HI adsorbed on Ir(111) already carrying 2.9 CH2CHCH2 adsorbates per square nanometre (1.03 nm² cell) was studied in RPBE//rev-vdW-DF2 (remark: the same calculation in rev-vdW-DF2 missed its lab check on clean surfaces; an adsorbed state may be short-lived), where its adsorption energy (negative values indicate binding) equals 0.00 eV and its change in adsorbate binding energy from the clean surface (positive = weakened, negative = strengthened) equals 0.09 eV.
Within rev-vdW-DF2, aniline adsorbed on Cu(100), with half a layer of Cl in fourfold hollows (c(2×2)) (coverage 0.99 per nm², intact) (remark: not checked against measurements) is found to have an E_ads (negative for stable adsorption) of -0.49 eV.